First-principles data

r²SCAN-D4/SMD//B3LYP-D4 gives the aqueous oxidation of the Ge-Ge bond of Ge(GeH3)3-GeH3 (a cluster model of germanium) by H2SO5 (3 further explicit waters, etchant at 1 mol/L, its parts already together, one-step oxidation) (remark: this method missed its lab check) a Gibbs free energy of the reactant complex relative to the separated reactants at 25 °C of 29.6 kJ mol⁻¹, a transition-state Gibbs free energy relative to separated reactants, formation of 2 Ge-O bonds with Ge-Ge and O-O cleavage and 2 H transfers at 25 °C of 95.8 kJ mol⁻¹ and a Gibbs free energy of the product complex relative to the separated reactants at 25 °C of -330.4 kJ mol⁻¹.

r²SCAN-D4/SMD//B3LYP-D4 gives the aqueous SiF3-OSiH3 + HF2⁻ reaction (Si–O cleavage, SiO2 cluster model) (6 additional explicit H₂O, etchant at 1 mol L⁻¹, associative reaction path) (remark: this method missed its lab check) a Gibbs free energy of the reactant complex relative to the separated reactants at 25 °C of 21.9 kJ mol⁻¹, a first transition-state free energy with respect to infinitely separated reactants (silicon–fluorine bond formation and hydrogen transfer, 25 °C) of 31.5 kJ mol⁻¹, a Gibbs free energy at 25 °C of adduct intermediate Int1 referenced to the infinitely separated reactants of -22.4 kJ mol⁻¹, a G(TS2) − G(separated reactants) for the Si–F bond-forming and H-transfer step at 25 °C of -6.3 kJ mol⁻¹, a G(INT2, adduct) − G(separated reactants) at 25 °C of -37.0 kJ mol⁻¹ and a relative Gibbs energy of intermediate 3 (adduct, 25 °C, separated reactants = 0) of -41.3 kJ mol⁻¹.

r²SCAN-D4/SMD//B3LYP-D4 gives the aqueous cleavage of the Si-Si bond of SiHF2-SiH3 (a cluster model of silicon) by HF2⁻ with NH4⁺ (3 further explicit waters, etchant at 1 mol/L, its parts already together, associative path) (remark: this method missed its lab check) a Gibbs free energy of the reactant complex relative to the separated reactants at 25 °C of 22.2 kJ mol⁻¹, a Gibbs free energy of the first transition state (Si-F bond formation) relative to the separated reactants at 25 °C of 26.5 kJ mol⁻¹, a Gibbs free energy at 25 °C of adduct intermediate Int1 referenced to the infinitely separated reactants of -4.7 kJ mol⁻¹, a G(TS2) − G(separated reactants) for the Si–F bond-forming and H-transfer step at 25 °C of 29.6 kJ mol⁻¹, a G(INT2, adduct) − G(separated reactants) at 25 °C of 22.1 kJ mol⁻¹ and a TS3 Gibbs energy relative to the reactant asymptote, Si-Si bond rupture, 25 °C of 57.1 kJ mol⁻¹.

ωB97M-V/C-PCM//B3LYP-D4 gives the acid hydrolysis of the Si-O bond in Si(OH)3-OH by aqueous H3O⁺ (2 additional explicit H₂O, etchant at 1 mol L⁻¹, associative reaction path) (remark: this method missed its lab check; probably too high, as the hydronium must stay beside the bond) a Gibbs free energy of the reactant complex relative to the separated reactants at 25 °C of 27.5 kJ mol⁻¹, a Gibbs free energy of the first transition state (Si-O bond formation) relative to the separated reactants at 25 °C of 47.4 kJ mol⁻¹, a Gibbs free energy change for forming the intermediate adduct from the separated reactants at 25 °C of 46.8 kJ mol⁻¹, a Gibbs free energy of TS2 (Si–O bond cleavage with H transfer) relative to the separated reactants at 25 °C of 53.8 kJ mol⁻¹ and a Gibbs free energy of the product complex relative to the separated reactants at 25 °C of 27.3 kJ mol⁻¹.

ωB97M-V/SMD//B3LYP-D4 gives H2O2 oxidation of the Si-Si bond in SiH3-SiH3, a cluster model of silicon, in water (with 4 extra water molecules treated explicitly, 1 mol L⁻¹ etchant, oxidation via a multistep mechanism) (remark: this method missed its lab check) a Gibbs free energy of the reactant complex relative to the separated reactants at 25 °C of 28.4 kJ mol⁻¹, a ΔG(INT) vs. separated reactants (bond intact, 25 °C) of 98.0 kJ mol⁻¹, a Gibbs free energy of TS2 (Si–O formation, Si–Si and O–O cleavage, H transfer) relative to the separated reactants at 25 °C of 126.9 kJ mol⁻¹ and a Gibbs free energy of the product complex relative to the separated reactants at 25 °C of -478.8 kJ mol⁻¹.

PBE0-D3(BJ)/SMD//B3LYP-D4 gives the wet-etch reaction in which HF in water breaks the Si-Si bond of silicon modeled as a SiH(SiH3)2-SiH3 cluster (1 extra explicit H2O, etchant concentration 1 mol/L, stepwise via adduct) (remark: this method missed its lab check) a Gibbs free energy of the reactant complex relative to the separated reactants at 25 °C of 23.7 kJ mol⁻¹, a first transition-state free energy with respect to infinitely separated reactants (silicon–fluorine bond formation and hydrogen transfer, 25 °C) of 160.3 kJ mol⁻¹, a Gibbs free energy change for forming the intermediate adduct from the separated reactants at 25 °C of 148.6 kJ mol⁻¹, a TS2 free energy referenced to the infinitely separated reactants (Si–Si bond rupture and H transfer, 25 °C) of 163.9 kJ mol⁻¹ and a Gibbs free energy of the product complex relative to the separated reactants at 25 °C of -15.9 kJ mol⁻¹.

ωB97M-V/SMD//B3LYP-D4 gives the aqueous-phase Ge–Ge cleavage reaction of Ge(GeH3)(OH)2-GeH3 (a cluster model for Ge) with HF (1 further explicit water, etchant at 1 mol/L, direct path with no adduct) (remark: this method missed its lab check) a Gibbs free energy of the reactant complex relative to the separated reactants at 25 °C of 15.9 kJ mol⁻¹, a Gibbs free energy of TS1 (Ge–F formation, Ge–Ge cleavage and H transfer) relative to the separated reactants at 25 °C of 176.7 kJ mol⁻¹, a free energy at 25 °C of the bond-cleaved intermediate with a new group on the centre, relative to the isolated reactants of 144.1 kJ mol⁻¹, a free energy of the hydrogen-transfer transition state TS2 with respect to the isolated reactants at 25 °C of 144.2 kJ mol⁻¹ and a Gibbs free energy of the product complex relative to the separated reactants at 25 °C of -13.3 kJ mol⁻¹.

ωB97M-V/C-PCM//B3LYP-D4 gives the aqueous cleavage of the Hf-O bond of Hf(OH)3-OHf(OH)3 (a cluster model of HfO2) by H2PO4⁻ (3 further explicit waters, etchant at 1 mol/L, a path on which the metal first binds the new group) (remark: this method missed its lab check; includes the metal's uptake of water; the metal may hold too few waters; forms with a further bridge, which can be much lower, were left out) a Gibbs free energy of the reactant complex relative to the separated reactants at 25 °C of -141.9 kJ mol⁻¹, a Gibbs free energy of the first transition state (Hf-O bond formation) relative to the separated reactants at 25 °C of -124.0 kJ mol⁻¹, a ΔG of the intermediate vs. separated reactants (bond intact, new ligand other than H2O on the metal, 25 °C) of -200.9 kJ mol⁻¹, a Gibbs free energy of TS2 (Hf–O bond cleavage with H transfer) relative to the separated reactants at 25 °C of -141.8 kJ mol⁻¹ and a Gibbs free energy of the product complex relative to the separated reactants at 25 °C of -164.9 kJ mol⁻¹.

ωB97M-V/SMD//B3LYP-D4 predicts that Cd–S bond cleavage in Cd(OH)(H2O)2-SH (a cluster model of CdS) by H3PO4 in aqueous solution (3 additional explicit water molecules, 1 M etchant, direct pathway without adduct formation) (remark: this method missed its lab check; includes the metal's uptake of water; the metal may hold too few waters) has a Gibbs free energy of the reactant complex relative to the separated reactants at 25 °C of -49.5 kJ mol⁻¹, a Gibbs energy of the transition state relative to the separated reactants (2 Cd-O bonds form and Cd-S breaks, 25 °C) of -7.7 kJ/mol and a Gibbs free energy of the product complex relative to the separated reactants at 25 °C of -10.9 kJ mol⁻¹.

PBE0-D3(BJ)/SMD//B3LYP-D4 predicts that the zirconium silicate model compound SiF3-OZr(OH)3 undergoing Si–O cleavage by HF2⁻ in aqueous medium (3 additional explicit H₂O, etchant at 1 mol L⁻¹, associative reaction path) (remark: this method missed its lab check; includes the metal's uptake of water; the metal may hold too few waters; forms with a further bridge, which can be much lower, were left out) has a Gibbs free energy of the reactant complex relative to the separated reactants at 25 °C of -24.6 kJ mol⁻¹, a Gibbs free energy of the first transition state (Si-F bond formation) relative to the separated reactants at 25 °C of -14.7 kJ mol⁻¹, a Gibbs free energy at 25 °C of adduct intermediate Int1 referenced to the infinitely separated reactants of -50.1 kJ mol⁻¹, a free energy of the hydrogen-transfer transition state TS2 with respect to the isolated reactants at 25 °C of -21.5 kJ mol⁻¹, a G(INT2, adduct) − G(separated reactants) at 25 °C of -32.4 kJ mol⁻¹ and a G(TS3, Si-F forming) − G(separated reactants) at 25 °C of -10.1 kJ mol⁻¹.

ωB97M-V/SMD//B3LYP-D4 gives H3PO4-induced Hf–O bond scission in Hf(OSiH3)2(OH)-OSiH3 (a cluster representing hafnium silicate) in water (with 3 extra explicit water molecules and 1 M etchant, route where the new group first attaches to the metal) (remark: this method missed its lab check; includes the metal's uptake of water; the metal may hold too few waters; forms with a further bridge, which can be much lower, were left out) a Gibbs free energy of the reactant complex relative to the separated reactants at 25 °C of -62.5 kJ mol⁻¹, a Gibbs free energy of the first transition state (Hf-O bond formation) relative to the separated reactants at 25 °C of -22.6 kJ mol⁻¹, a free energy of intermediate 1 (bond not yet cleaved, new ligand other than water bound to the metal) at 25 °C with respect to the separated reactants of -88.1 kJ mol⁻¹, a free energy of the second transition state (2 hydrogen transfers) with respect to the isolated reactants at 25 °C of -61.0 kJ mol⁻¹, a relative Gibbs energy ΔG of INT2 (bond uncleaved, incoming non-water group bound to the metal, 25 °C, separated reactants as zero) of -67.0 kJ mol⁻¹ and a ΔG(separated reactants → Hf-O cleavage TS3) at 25 °C of -31.1 kJ mol⁻¹.

ωB97M-V/C-PCM//B3LYP-D4 gives the scission by HF(aq) with H3PO4(aq) of the Si–N bond in the Si(OH)F2-NHSiH3 cluster model of SiN_x (with 3 extra water molecules treated explicitly, 1 mol L⁻¹ preassembled etchant, via an associative pathway) (remark: this method missed its lab check) a Gibbs free energy of the reactant complex relative to the separated reactants at 25 °C of 30.8 kJ mol⁻¹, a Gibbs free energy of the first transition state (Si-F bond formation) relative to the separated reactants at 25 °C of 51.2 kJ mol⁻¹, a Gibbs free energy at 25 °C of adduct intermediate Int1 referenced to the infinitely separated reactants of 9.2 kJ mol⁻¹, a free energy of the hydrogen-transfer transition state TS2 with respect to the isolated reactants at 25 °C of 26.7 kJ mol⁻¹, a G(INT2, adduct) − G(separated reactants) at 25 °C of -15.4 kJ mol⁻¹ and a Gibbs free energy of the product complex relative to the separated reactants at 25 °C of -43.7 kJ mol⁻¹.

PBE0-D3(BJ)/SMD//B3LYP-D4 predicts that H3O⁺-promoted hydrolysis of the Si–F bond of Si(OH)3-F in aqueous acid (no further explicit waters, etchant at 1 mol/L, associative path) (remark: this method missed its lab check; with so few waters the separated reactants lie too high, so the etchant seems too reactive) has a Gibbs free energy of the reactant complex relative to the separated reactants at 25 °C of -0.9 kJ mol⁻¹, a first transition-state free energy with respect to infinitely separated reactants (silicon–oxygen bond formation and hydrogen transfer, 25 °C) of 53.2 kJ mol⁻¹, a Gibbs free energy change for forming the intermediate adduct from the separated reactants at 25 °C of 29.5 kJ mol⁻¹, a Gibbs free energy of TS2 (Si–F bond cleavage with H transfer) relative to the separated reactants at 25 °C of 136.2 kJ mol⁻¹ and a Gibbs free energy of the product complex relative to the separated reactants at 25 °C of 79.1 kJ mol⁻¹.

ωB97M-V/C-PCM//B3LYP-D4 predicts that the aqueous cleavage of the Si-O bond of Si(OSiH3)(OH)2-OSiH3 (a cluster model of SiO2) by HF2⁻ (6 further explicit waters, etchant at 1 mol/L, associative path) (remark: this method missed its lab check) has a Gibbs free energy of the reactant complex relative to the separated reactants at 25 °C of 22.4 kJ mol⁻¹, a Gibbs free energy of the first transition state (Si-F bond formation) relative to the separated reactants at 25 °C of 51.7 kJ mol⁻¹, a Gibbs free energy at 25 °C of adduct intermediate Int1 referenced to the infinitely separated reactants of 34.5 kJ mol⁻¹, a G(INT2, adduct) − G(separated reactants) at 25 °C of 36.8 kJ mol⁻¹, a ΔG(separated reactants → Si-O cleavage TS3) at 25 °C of 36.3 kJ mol⁻¹ and a Gibbs free energy of the product complex relative to the separated reactants at 25 °C of 19.9 kJ mol⁻¹.

ωB97M-V/C-PCM//B3LYP-D4 gives the aqueous cleavage of the Sn-O bond of Sn(OH)2F-OSn(OH)3 (a cluster model of SnO2) by OH⁻ (3 further explicit waters, etchant at 1 mol/L, hydrolysis) (remark: this method missed its lab check; includes the metal's uptake of water; the metal may hold too few waters; forms with a further bridge, which can be much lower, were left out) a Gibbs free energy of the reactant complex relative to the separated reactants at 25 °C of -200.0 kJ mol⁻¹ and a ΔGTS relative to the free reactants for Sn–O bond scission at 25 °C of -156.5 kJ mol⁻¹.

PBE0-D3(BJ)/SMD//B3LYP-D4 gives the aqueous cleavage of the Si-O bond of Si(OH)F2-OH by F⁻ with NH4⁺ (with 3 extra water molecules treated explicitly, 1 mol L⁻¹ preassembled etchant, via an associative pathway) (remark: this method missed its lab check) a Gibbs free energy of the reactant complex relative to the separated reactants at 25 °C of -6.3 kJ mol⁻¹, a Gibbs free energy of the first transition state (Si-F bond formation) relative to the separated reactants at 25 °C of 21.5 kJ mol⁻¹, a Gibbs free energy at 25 °C of adduct intermediate Int1 referenced to the infinitely separated reactants of -11.2 kJ mol⁻¹, a G(INT2, adduct) − G(separated reactants) at 25 °C of 38.2 kJ mol⁻¹, a ΔG(isolated reactants → TS3) at 25 °C with Si-O bond breaking and H transfer in TS3 of 39.1 kJ mol⁻¹ and a Gibbs free energy of the product complex relative to the separated reactants at 25 °C of 8.8 kJ mol⁻¹.